First-principles data

hcp Cd was studied in DFT-PBEsol, where its DOS near E_F (about ±0.2 eV) equals 0.222 states/eV per atom.

Within DFT (r2SCAN), PtNi7 (C2/m, #12) is found to have a DOS near E_F (about ±0.2 eV) of 1.078 states/eV per atom, a spin polarisation near the Fermi level of -73.02 % and a maximum local spin moment of 0.853 μB.